Simulation summary

formula  space group  case  functional  remark  result
corundum (aluminium oxide)  -  tin on the aluminum site, q = 0, S = 1/2, approximately C3 symmetry  PBEsol on HSE06 geometries  this charge is never the stable one  N↑ − N↓ summed over all Al atoms 0.02 electrons; N↑ − N↓ summed over all O atoms 0.61 electrons; N↑ − N↓ summed over all Sn atoms 0.36 electrons
wurtzite AlN  P63mc  As on Al's site, charge -1, spin 1/2, about Cs symmetry  PBEsol on HSE06 geometries  this charge is never the stable one  N↑ − N↓ summed over all Al atoms 0.17 electrons; N↑ − N↓ summed over all As atoms 0.43 electrons; N↑ − N↓ summed over all N atoms 0.41 electrons